Computed values

MgInN [P4/nmm, No. 129]
functional: PET-MAD, harmonic, on a structure that the potential relaxed and DFT didn't
lowest zone-center optical phonon frequency (MLIP, imaginary shown as negative): 95 cm-1
ML-potential frequency of the top Gamma-point phonon excluding the LO shift: 635 cm-1
phonon ω_min over cell-doubling q (ML potential, < 0 if imaginary): 30 cm-1
most negative phonon frequency (MLIP, 0 if no imaginary modes): 0 cm-1
highest phonon wavenumber calculated with a machine-learning force field: 644 cm-1
first moment of the normalised phonon DOS from a machine-learned potential: 303 cm-1